Cu2InGaO4 [P-6m2]
functional: PET-MAD-S 1.6 (machine-learned potential)
bulk modulus: 150 GPa

Ti2GeO6 [P-31m]
functional: DFT-HSE06
formation energy: -2.56 eV per atom

rock-salt lanthanum nitride
functional: evGW@r2SCAN
computed smallest direct gap: 0.272 eV

RhPtSi [F-43m]
functional: DFT-HSE06
computed band gap: 0.00 eV

InSnSb [P63mc], +2.4% axial strain along [0001] at fixed cross-section
functional: mBEEF
computed band gap: 0.00 eV

WSiC2 [R3m]
functional: PET-MAD-S 1.6 (machine-learned potential)
remark: without LO-TO splitting
highest zone-center phonon: 789 cm⁻¹

AgNS3 [R3m]
functional: DFT-HSE06
computed band gap: 0.00 eV

zinc-blende magnesium selenide [F-43m], biaxial ε_∥ = +2%, (110) plane
functional: DFT-r2SCAN
density: 3.200 g/cm³
mean distance to the nearest neighbour: 2.583 Å
shortest distance from Se to its first shell of neighbours: 2.583 Å
longest distance from Se to its first shell of neighbours: 2.602 Å
strain normal to the (110) plane: -1.631 %
expt.: unstrained MgSe (cubic): density = 4.2 g/cm³